Computed values

| Crystal | Space group | System | Functional | Result |
|---|---|---|---|---|
| Au1 Ga1 Hf1 | #187 | - | vdW-DF2 | calculated E$_{gap}$ 0.0 eV |
| Al1 Ga1 In1 P3 | #20 | Sn dopant on a Ga site, 1 in every 4 substituted | GGA-PBEsol | a-axis length 5.662 Å; cell length b 16.81 Å; unit cell dimension c 5.647 Å; doped-site bond distance d$_{avg}$, averaged over the 4 nearest neighbours 2.563 Å; volume change per atom 2.372 % |
| Fe2Co3PtNi2 | R3m | - | EAM (force field) | C$_{44}$ 47.45 GPa; highest Γ-point phonon frequency of the simulation cell 301.4 cm⁻¹ |
| Co1 Fe8 Mn4 Ni3 | #107 | - | SevenNet-l3i5 (machine-learned potential) | cell volume per atom 11 Å3/atom |